Simulation summary

Calculations on Hf2Fe5AlB2 in P4/mbm with r²SCAN yield a states at Fermi level with spin-orbit coupling of 0.60 per eV per atom and a cohesive energy with spin-orbit coupling of 5.42 eV/atom. Calculations on ordered LaIr2In0.5Ga1.5 in P-4m2, tetragonal with r²SCAN yield a states at Fermi level with spin-orbit coupling of 0.42 per eV per atom. Calculations on Ga3Ir4Mg in P4/mmm, tetragonal with r²SCAN yield a states at Fermi level with spin-orbit coupling of 0.14 per eV per atom. Calculations on ordered LaAu2Ga0.5Al1.5 in P-4m2, tetragonal with r²SCAN yield a states at Fermi level with spin-orbit coupling of 0.50 per eV per atom.